Calculated properties

the reaction SiHI2* → SiI2* + H* on Ni-terminated δ-Ni2Si(100) (axes b < a < c); harmonic transition-state theory on rev-vdW-DF2 (remark: this method missed its lab check on barriers); log10 of the forward rate constant in s⁻¹ (200 °C) 9.6; log10 of the forward rate constant in s⁻¹ (300 °C) 10.2; log10 of the forward rate constant in s⁻¹ (400 °C) 10.7
H₂* dissociation to 2 H* on Ru(0001) pre-covered with 7.9 O atoms/nm², supercell area of 1.02 nm²; harmonic transition-state theory on RPBE//rev-vdW-DF2; log10 of the forward rate constant in s⁻¹ (200 °C) 11.6; log10 of the forward rate constant in s⁻¹ (300 °C) 11.8; log10 of the forward rate constant in s⁻¹ (400 °C) 12.0; log10 of the backward rate constant in s⁻¹ (300 °C, per site at unit coverages) 11.4; log10 of the reaction probability per collision from the gas (300 °C, if the layer doesn't block it) -2.2
reaction HF* → F* + H* on Mo/Si-terminated tetragonal MoSi2(110); harmonic transition-state theory on r2SCAN+rVV10//rev-vdW-DF2 (remark: the same calculation in rev-vdW-DF2 missed its lab check on barriers); log10 of the forward rate constant in s⁻¹ (200 °C) 8.7; log10 of the forward rate constant in s⁻¹ (300 °C) 9.3; log10 of the forward rate constant in s⁻¹ (400 °C) 9.7; log10 of the backward rate constant in s⁻¹ (300 °C, per site at unit coverages) 1.2; log10 of the reaction probability per collision from the gas (300 °C) -1.4
the reaction AlHI* → AlH* + I* on Al/Ni-terminated NiAl(110); harmonic transition-state theory on r2SCAN+rVV10//rev-vdW-DF2 (remark: the same calculation in rev-vdW-DF2 missed its lab check on barriers); log10 of the forward rate constant in s⁻¹ (200 °C) 9.2; log10 of the forward rate constant in s⁻¹ (300 °C) 9.8; log10 of the forward rate constant in s⁻¹ (400 °C) 10.2; log10 of the backward rate constant in s⁻¹ (300 °C, per site at unit coverages) 9.7
reaction MoF₆* + B* → MoF₅* + BF* on the Mo(110) surface; harmonic transition-state theory on r2SCAN+rVV10//rev-vdW-DF2 (remark: the same calculation in rev-vdW-DF2 missed its lab check on barriers; an adsorbed state has a lower form, perhaps behind a barrier; further bonds break past the saddle); log10 of the forward rate constant in s⁻¹ (200 °C, per site at unit coverages) 1.5; log10 of the forward rate constant in s⁻¹ (300 °C, per site at unit coverages) 3.6; log10 of the forward rate constant in s⁻¹ (400 °C, per site at unit coverages) 5.1
reaction Al(acac)(CH3)* → Al(acac)* + CH3* on Al-terminated RuAl(100), acac: acetylacetonate; harmonic transition-state theory on RPBE//rev-vdW-DF2; log10 of the forward rate constant in s⁻¹ (200 °C) -5.6; log10 of the forward rate constant in s⁻¹ (300 °C) -2.4; log10 of the forward rate constant in s⁻¹ (400 °C) -0.1; log10 of the backward rate constant in s⁻¹ (300 °C, per site at unit coverages) 3.3
reaction NH* → H* + N* on Sc/Si-terminated ScSi(010) (axes c < a < b); harmonic transition-state theory on RPBE//rev-vdW-DF2 (remark: the program warned about an electronic state); log10 of the forward rate constant in s⁻¹ (200 °C) 0.5; log10 of the forward rate constant in s⁻¹ (300 °C) 2.7; log10 of the forward rate constant in s⁻¹ (400 °C) 4.3
Ni(CH₂CHCH)(a) → Ni(a) + CH₂CHCH(a) on the (111) face of NiSi exposing both Ni and Si; harmonic transition-state theory on optB88-vdW//rev-vdW-DF2 (remark: the same calculation in rev-vdW-DF2 missed its lab check on barriers; the saddle has no imaginary mode on a rigid slab); log10 of the forward rate constant in s⁻¹ (200 °C) 4.9; log10 of the forward rate constant in s⁻¹ (300 °C) 6.3; log10 of the forward rate constant in s⁻¹ (400 °C) 7.3; log10 of the backward rate constant in s⁻¹ (300 °C, per site at unit coverages) 6.0
surface reaction SiH₃I* → SiH₂I* + H* on the Si-terminated PtSi(011) surface (axes b < a < c); harmonic transition-state theory on optB88-vdW//rev-vdW-DF2 (remark: the same calculation in rev-vdW-DF2 missed its lab check on barriers); log10 of the forward rate constant in s⁻¹ (200 °C) 8.1; log10 of the forward rate constant in s⁻¹ (300 °C) 8.8; log10 of the forward rate constant in s⁻¹ (400 °C) 9.2; log10 of the backward rate constant in s⁻¹ (300 °C, per site at unit coverages) -1.4; log10 of the reaction probability per collision from the gas (300 °C) -2.5
surface reaction IrF₆(ads) + AlH₃(ads) → IrF₅(ads) + AlH₃F(ads) on Ir(111); harmonic transition-state theory on rev-vdW-DF2 (remark: this method missed its lab check on barriers; a bond is so stretched that an adsorbate may be little more than its pieces; the barrier may be far too high, as the path may not begin at the reactant's lowest pose); log10 of the forward rate constant in s⁻¹ (200 °C, per site at unit coverages) 8.3; log10 of the forward rate constant in s⁻¹ (300 °C, per site at unit coverages) 9.0; log10 of the forward rate constant in s⁻¹ (400 °C, per site at unit coverages) 9.5; log10 of the backward rate constant in s⁻¹ (300 °C, per site at unit coverages) -18.5
reaction H₂O* + F* → HF* + OH* on the Rh(211) surface; harmonic transition-state theory on optB88-vdW//rev-vdW-DF2 (remark: the same calculation in rev-vdW-DF2 missed its lab check on barriers; the saddle is mainly another motion than the bond's breaking); log10 of the forward rate constant in s⁻¹ (200 °C, per site at unit coverages) 9.5; log10 of the forward rate constant in s⁻¹ (300 °C, per site at unit coverages) 9.7; log10 of the forward rate constant in s⁻¹ (400 °C, per site at unit coverages) 9.9; log10 of the backward rate constant in s⁻¹ (300 °C, per site at unit coverages) 11.0
the reaction cyclo[CH2CH2CH2CHCH]* → cyclo[CH2CH2CHCHCH]* + H* on W(110); harmonic transition-state theory on optB88-vdW//rev-vdW-DF2 (remark: the same calculation in rev-vdW-DF2 missed its lab check on barriers); log10 of the forward rate constant in s⁻¹ (200 °C) 9.3; log10 of the forward rate constant in s⁻¹ (300 °C) 10.0; log10 of the forward rate constant in s⁻¹ (400 °C) 10.4; log10 of the backward rate constant in s⁻¹ (300 °C, per site at unit coverages) 6.9; log10 of the reaction probability per collision from the gas (300 °C) 0.0
loss of one F atom from adsorbed CF₂C(O)CHC(CF₂)O to the Cu(111) surface, leaving CF₂C(O)CHC(CF)O* and F*; harmonic transition-state theory on r2SCAN+rVV10//rev-vdW-DF2 (remark: the same calculation in rev-vdW-DF2 missed its lab check on barriers); log10 of the forward rate constant in s⁻¹ (200 °C) 4.0; log10 of the forward rate constant in s⁻¹ (300 °C) 5.7; log10 of the forward rate constant in s⁻¹ (400 °C) 6.9; log10 of the backward rate constant in s⁻¹ (300 °C, per site at unit coverages) 6.6
the reaction Ti(CH3NCH2)(N(CH3)2)Cl2* → Ti(N(CH3)2)Cl2* + CH3NCH2* on Al-terminated Al3Ti(110); harmonic transition-state theory on RPBE//rev-vdW-DF2; log10 of the forward rate constant in s⁻¹ (200 °C) 10.6; log10 of the forward rate constant in s⁻¹ (300 °C) 11.1; log10 of the forward rate constant in s⁻¹ (400 °C) 11.5; log10 of the backward rate constant in s⁻¹ (300 °C, per site at unit coverages) 10.6
*CH₃NCH → *CH₃N + *CH on the Al-terminated (110) facet of Al₃Ta; harmonic transition-state theory on rev-vdW-DF2 (remark: this method missed its lab check on barriers); log10 of the forward rate constant in s⁻¹ (200 °C) 3.3; log10 of the forward rate constant in s⁻¹ (300 °C) 4.9; log10 of the forward rate constant in s⁻¹ (400 °C) 6.1; log10 of the backward rate constant in s⁻¹ (300 °C, per site at unit coverages) -0.7
reaction TiCpCl3* + H* → TiCl3* + CpH* on Si-terminated C49-TiSi2(021) (axes a < c < b); harmonic transition-state theory on r2SCAN+rVV10//rev-vdW-DF2 (remark: the same calculation in rev-vdW-DF2 missed its lab check on barriers; only an estimate, as no saddle converged); log10 of the forward rate constant in s⁻¹ (200 °C, per site at unit coverages) -4.2; log10 of the forward rate constant in s⁻¹ (300 °C, per site at unit coverages) -1.1; log10 of the forward rate constant in s⁻¹ (400 °C, per site at unit coverages) 1.0
dissociation of adsorbed Mo(NH₃)Br₃ into adsorbed Mo(NH₂)Br₃ and H on Mo/N-terminated β-Mo₂N(001); harmonic transition-state theory on optB88-vdW//rev-vdW-DF2 (remark: the same calculation in rev-vdW-DF2 missed its lab check on barriers; the barrier may be far too high, as the path may not begin at the reactant's lowest pose); log10 of the forward rate constant in s⁻¹ (200 °C) 5.8; log10 of the forward rate constant in s⁻¹ (300 °C) 6.9; log10 of the forward rate constant in s⁻¹ (400 °C) 7.8; log10 of the backward rate constant in s⁻¹ (300 °C, per site at unit coverages) -2.1
the reaction SiF3* → SiF2* + F* on Si-terminated tetragonal WSi2(112); harmonic transition-state theory on rev-vdW-DF2 (remark: this method missed its lab check on barriers; the saddle has no imaginary mode on a rigid slab); log10 of the forward rate constant in s⁻¹ (200 °C) 8.0; log10 of the forward rate constant in s⁻¹ (300 °C) 8.7; log10 of the forward rate constant in s⁻¹ (400 °C) 9.2; log10 of the backward rate constant in s⁻¹ (300 °C, per site at unit coverages) 8.4
surface decomposition of SiCl₃OCH₃* to SiCl₂OCH₃* + Cl* on the Si termination of NbSi₂(10-12); harmonic transition-state theory on rev-vdW-DF2 (remark: this method missed its lab check on barriers; DFT didn't follow the whole path); log10 of the forward rate constant in s⁻¹ (200 °C) 6.2; log10 of the forward rate constant in s⁻¹ (300 °C) 7.0; log10 of the forward rate constant in s⁻¹ (400 °C) 7.6; log10 of the backward rate constant in s⁻¹ (300 °C, per site at unit coverages) -4.8; log10 of the reaction probability per collision from the gas (300 °C) -5.9
elementary step CH₃N(CH₂)CH₃* → CH₃N(CH₂)CH₂* + H* at the Al/Rh-terminated (110) surface of RhAl; harmonic transition-state theory on rev-vdW-DF2 (remark: this method missed its lab check on barriers); log10 of the forward rate constant in s⁻¹ (200 °C) 6.1; log10 of the forward rate constant in s⁻¹ (300 °C) 7.3; log10 of the forward rate constant in s⁻¹ (400 °C) 8.1; log10 of the backward rate constant in s⁻¹ (300 °C, per site at unit coverages) 6.0
elementary step SiCl₂F* → SiCl₂* + F* at the Co/Si-terminated (100) surface of CoSi; harmonic transition-state theory on RPBE//rev-vdW-DF2; log10 of the forward rate constant in s⁻¹ (200 °C) 7.6; log10 of the forward rate constant in s⁻¹ (300 °C) 8.7; log10 of the forward rate constant in s⁻¹ (400 °C) 9.4; log10 of the backward rate constant in s⁻¹ (300 °C, per site at unit coverages) 13.1